(101) surface of α-cristobalite SiO2 with 4.9 Q³ silanols per nm², reaction O-H* + Al(iBu)3 → O-Al(iBu)2* + isobutane (first ligand exchange), calculated in a cell of 1.63 square nanometers / RPBE//r2SCAN+rVV10 (remark: not checked against measurements) / adsorption energy before reaction (negative if bound) 0.32 eV / reaction energy (from the separated reactants to the separated products) -1.83 eV / reaction energy (from the separated reactants to the separated products, at the best site found) -1.85 eV / reaction energy (from the separated reactants to the adsorbed products, before desorption) -1.39 eV / desorption energy of the gaseous product -0.44 eV
Ge(100)-(2×1) slab, one SH plus one H per dimer, every SH on the same row side, etch step (*Ge)2(*GeH)Ge(SH) + HF(g) → (*Ge)(*GeH)GeF(SH) + *GeH (HF breaking the Ge-Ge back bond), site Ge starting with bonds to S at 2.26 Å and to Ge at 2.45, 2.46, 2.50 Å, 1.28 nm² cell / RPBE//r2SCAN+rVV10 (remark: not checked against measurements) / adsorption energy before reaction (negative if bound) -0.12 eV / reaction energy (from the separated reactants to the product) 0.83 eV / reaction energy (from the separated reactants to the product, at the best site found) 0.66 eV